Computed values

Task: estimate the DFT-r2SCAN result for a (11-20)-oriented surface of CdMgTe2 (cadmium magnesium telluride) (#156) (4.6 Å thick layer).
Answer: surface energy γ 0.27 J/m2

Q: What does PBE0@PBE give for SnSiO4 (#18)?
A: The calculated smallest direct gap is 5.176 eV.

Task: estimate the WC result for a substitutional indium impurity at the germanium site (In_{Ge}) (next to 6 S) in GeSSe (#164) (sublattice concentration 1/8) (remark: doubtful).
Answer: average DOS within approximately ±0.4 eV of the Fermi level 0.289 states/eV per atom

Task: estimate the DFT (LDA) result for a (100)-oriented intermetallic PtCu2 surface (#139) (6.9 Å thick layer).
Answer: electron work function 4.97 eV

Task: estimate the DFT-PBEsol result for intermetallic TiNbRu2 (#123) (remark: doubtful: it includes the strain energy of another functional's geometry).
Answer: E_f -0.47 eV per atom

Task: estimate the DFT-r2SCAN result for a substitutional phosphorus impurity at the oxygen site (P_{O}) (site 6 of 8) in SiO2 (#1) (sublattice concentration 1/16).
Answer: net spin magnetic moment per cell 1 μB and largest on-site spin moment 0.383 μB

Task: estimate the DFT-PBE result for a (010)-oriented intermetallic TiMo surface (#65) (16.4 Å thick layer).
Answer: surface energy γ 2.17 J/m2

Task: estimate the DFT-PBEsol result for Si substituting for Al (next to 6 Al and 6 Cu) in eta2-AlCu (C2/m) (1 in 15).
Answer: average DOS within approximately ±0.4 eV of the Fermi level 0.208 states/eV per atom

Q: What does PBE+D3(BJ) give for a 2D sheet of TiS2 (titanium sulfide) (#164) (3-layer slab) (remark: doubtful)?
A: The average DOS within approximately ±0.2 eV of the Fermi level is 0.144 states/eV per atom.

Task: estimate the DFT-PBE result for CaGe2 (calcium germanide) (#164).
Answer: calculated bandgap energy 0.00 eV

Q: What does PW91 give for a (100)-oriented Ti2CSi surface (#31) (8.9 Å thick layer)?
A: The calculated bandgap energy is 0.00 eV.

Task: estimate the DFT-PBEsol result for a (100)-oriented intermetallic ThBi2 surface (#129) (11.3 Å thick layer).
Answer: calculated bandgap energy 0.00 eV

Q: What does PW91 give for a (11-20)-oriented surface of CdZnSe2 (cadmium zinc selenide) (#156) (6.2 Å thick layer)?
A: The electron affinity χ is 3.90 eV.

Task: estimate the DFT-r2SCAN result for a 2D sheet of GeS.
Answer: electron affinity χ 3.30 eV

Q: What does MEAM (force field) give for a (110)-oriented Cu surface (#225) (9.0 Å thick layer)?
A: The surface energy γ is 1.41 J/m2.
Measurements on Cu (Fm-3m) find a mean surface energy of 1.67 J/m².

Task: estimate the DFT-PBEsol result for a (11-20)-oriented In3P2Sb surface (#156) (6.5 Å thick layer).
Answer: mean NN distance 2.583 Å, vertical distance between the film's topmost and bottommost nuclei 5.268 Å and minimum nearest-neighbour distance 2.514 Å